Calculated properties

- scandium titanium nitride (Sc2TiN3) (No. 12), element: Ti: r²SCAN, harmonic 1D u_rms(Ti) at 298 K (r2SCAN) 0.059 Å